Calculated properties

monoclinic Zr3Nb5Si8 in Pm by r²SCAN → formation energy per atom -0.7 eV per atom
monoclinic NbPd2CoSi4 in Pm by DFT-LDA (remark: doubtful: it includes the strain energy of another functional's geometry) → formation energy per atom -0.5 eV per atom
tetragonal Sn2HgSeTe2 in I4/mmm by SevenNet-l3i5 (machine-learned potential) → formation energy per atom -0.3 eV per atom
UMn2 in Fd-3m by DFT-LDA (remark: doubtful: it includes the strain energy of another functional's geometry) → formation energy per atom 0.0 eV per atom
triclinic Hf4NbVSe6Te6 in P1 by HSE (remark: doubtful: it includes the strain energy of another functional's geometry) → formation energy per atom -1.1 eV per atom
hexagonal Ba9Te2SeC9 in P-62m by SevenNet-l3i5 (machine-learned potential) → formation energy per atom -0.6 eV per atom
CoAu4Mg3 in I4/mmm by SevenNet-l3i5 (machine-learned potential) → formation energy per atom -0.4 eV per atom
monoclinic Na6ZnSn2 in C2/m by GGA-PBEsol → formation energy per atom -0.2 eV per atom
NiRuF6 in P312 by r²SCAN → formation energy per atom -2.1 eV per atom
IrNi5 in Cmmm by PET-OMat-S (machine-learned potential) → formation energy per atom 0.0 eV per atom
tetragonal Sn5SSe3Te in I4mm by GGA-PBEsol → formation energy per atom -0.4 eV per atom
trigonal Ba3ScCo2O9 in P-3m1 by BEEF-vdW (remark: doubtful: it includes the strain energy of another functional's geometry) → formation energy per atom -2.1 eV per atom
Na2TlAsO4 in I-42m by r²SCAN → formation energy per atom -1.7 eV per atom
Ba4SbTe2Br in I4/mmm by r²SCAN → formation energy per atom -2.0 eV per atom
rhombohedral Ni4In2Sn in R-3m by vdW-DF-cx (remark: doubtful: it includes the strain energy of another functional's geometry) → formation energy per atom 0.2 eV per atom
W2Hf2C3 in C2/m by RPA@r2SCAN → formation energy per atom -0.6 eV per atom